Au2PSe (space group R-3m)
functional: PBEsol
formation enthalpy: 0.08 eV per atom